| Compound | Symmetry | System | Functional | Remark | Result |
|---|---|---|---|---|---|
| theta-Al2O3 | - | gallium-vacancy pair (Ga(Al)–Vac(O)), charge +1, spin 1/2, on the Al site with 4 O at a mean 1.77 Å and the O site with 3 Al at a mean 1.83 Å, about Cs symmetry, nucleus: O with 3 Al at 1.75 to 1.89 Å, 3.12 Å from the atom with the most spin, mean of 2 alike | r2SCAN on HSE06 geometries | this charge is never the stable one | ¹⁷O quadrupolar coupling constant CQ 2.55 MHz; net spin within the atom's Voronoi cell 0.025 electrons |
| polar orthorhombic HfO2 | No. 29 | titanium-zirconium pair (Ti(Hf)–Zr(Hf)), charge -2, spin 1, about C1 symmetry, nucleus: O with 1 Zr at 2.03 Å, 1 Hf at 2.04 Å and 1 Ti at 2.15 Å, 2.15 Å from the atom with the most spin | DD-PBE0 on HSE06 geometries | the electron may be partly the host's own; the sign means little, as η is near 1 | ¹⁷O quadrupolar coupling constant CQ 1.10 MHz |
| monoclinic ZrO2 | No. 14 | fluorine-fluorine pair (F(O)–F(O)), charge +1, spin 1/2, on the O site with 3 Zr at a mean 2.09 Å and the O site with 3 Zr at a mean 2.09 Å, about C1 symmetry, nucleus: O with 4 Zr at 2.16 to 2.26 Å, 3.91 Å from the atom with the most spin | r2SCAN on HSE06 geometries | - | ¹⁷O quadrupolar coupling constant CQ -0.50 MHz; net spin within the atom's Voronoi cell 0.028 electrons |
| HfZrO4 | No. 7 | scandium-yttrium pair (Sc(Hf)–Y(Hf)), polar orthorhombic phase, Hf and Zr in alternate (001) planes, charge -1, spin 1/2, about C1 symmetry, nucleus: O with 1 Sc at 2.05 Å, 1 Zr at 2.14 Å, 1 O at 2.33 Å and 1 Y at 2.43 Å, with the most spin | r2SCAN on HSE06 geometries | this charge is never the stable one | ¹⁷O quadrupolar coupling constant CQ -8.43 MHz; net spin within the atom's Voronoi cell 0.508 electrons |